DFT results

With PBEsol + Landauer transport, we obtain for Mn at the Σ3 symmetric tilt GB (coherent twin, plane (112), axis [1-10]) in bcc Mo (substituting for Mo, 2.74 solute atoms per nm²) (remark: the same calculation in r2SCAN missed its lab check on pure metals' clean boundaries; the functionals differ widely on the added resistance; what a magnetic solute adds depends strongly on the functional; the functionals differ on the solute's moment; may not be converged) a segregation-induced change in GB specific resistance of 0.067 fΩ m², an area-specific resistance of 0.716 fΩ m², a 1 − T̄ (T̄ = mean electron transmission probability) of 47.0 % and a Landauer conductance per unit area of 0.6564 ×10¹⁵ S/m². Calculations on Co at the Σ5 (210)[001] symmetric tilt grain boundary in fcc Cu (substituting for Cu, 1.17 solute atoms per nm²) with LDA + Landauer transport (remark: the same calculation in r2SCAN missed its lab check on pure metals' clean boundaries; the solute hardly binds there; the solute's site lies off the boundary plane; the functionals differ widely on the added resistance; what a magnetic solute adds depends strongly on the functional; may not be converged) yield a segregation-induced change in GB specific resistance of 0.115 fΩ m², an area-specific resistance of 0.252 fΩ m², a 1 − T̄ (T̄ = mean electron transmission probability) of 22.6 % and a Landauer conductance per unit area of 0.8977 ×10¹⁵ S/m². Calculations on interstitially dissolved oxygen at the asymmetric 22° boundary between (10 -9 -1 7) and (5 -11 6 7) facing planes in hcp ruthenium (site ranked 129 of 136 from the most stable by a learned potential, 0.84 solute atoms per nm²) with r2SCAN + Landauer transport (remark: this method missed its lab check on pure metals' clean boundaries; the solute changed the boundary's structure) yield a segregation-induced change in GB specific resistance of 0.061 fΩ m², an area-specific resistance of 0.723 fΩ m², a mean electron reflection probability for incidence from the (10 -9 -1 7) grain of 52.9 %, a mean electron reflection probability for incidence from the (5 -11 6 7) grain of 54.0 % and a Landauer conductance per unit area of 0.7396 ×10¹⁵ S/m².